Computed values

rhombohedral Eu1 K1 O2 (space group R-3m) / PBEsol with Hubbard-I f levels / calculated band gap in the Hubbard-I approximation (zero or set by a 4f level) 3.2 eV